DFT results

r²SCAN gives Nb6SiC3 (P21/m) a magnetization M of 0.00 Bohr magnetons per atom.
r2SCAN+rVV10 gives WTeS (P-3m1) a r2SCAN-BTE κl ∥ a at 300 K of 41.83 W/m-K, a lattice thermal conductivity along the b axis at 300 K (BTE, r2SCAN) of 41.83 W/m-K, a lattice thermal conductivity along [001] at 300 K obtained by solving the BTE with r2SCAN force constants of 0.93 W/m-K, a mean free path above which phonons carry half of the heat at 300 K (Boltzmann transport, r²SCAN) of 132.5 nm, an isotopically pure average lattice thermal conductivity at 300 K (r2SCAN, BTE) of 29.93 W/m-K and a four-phonon (4ph) share of scattering among the phonons responsible for heat transport at 300 K from the Peierls–Boltzmann equation in r2SCAN of 2.8 %.